Computed values

Q: What does r2SCAN ΔSCF on r2SCAN+rVV10 geometries give for a C atom (bonded to H and 2 C, and to Ga of the surface) of intact adsorbed MgCp2 on bare GaAs (110) substrate (coverage 0.74 × 10¹⁴ cm⁻²) (remark: its lab check passed, but had no case like this; partly dissociated, with a bond stretched by over 18%)?
A: The C 1s core ionization energy (relative to the vacuum level of the surface with no adsorbate, calibrated using one experimental peak) is 289.00 eV.